r²SCAN+rVV10 run on MoO₈V₂ [No. 35] finished: net magnetization = 0.00 μB/atom